DFT results

According to PET-OMat-S (machine-learned potential), PbSi₂ (C2/m) ((001) biaxial strain, ε = -0.8%) has a strain-induced change in total energy of 0.956 meV/atom and a ⟨σ∥⟩ (tension positive) of -0.742 GPa.